{"compound": "Ba7Sr8CuO16", "space_group": "C2/m", "method": "r2SCAN0", "ρ_calc [g/cm^3]": 5.61, "energy relative to competing phases [meV atom⁻¹]": 95}
{"compound": "ZnAu2Hf", "space_group": "Fm-3m, No. 225", "method": "DFT (r2SCAN)", "ρ_calc [g/cm^3]": 15.16, "energy relative to competing phases [meV atom⁻¹]": 10, "cohesive energy per atom [eV atom⁻¹]": 4.13, "DOS(EF) [per eV per atom]": 0.38}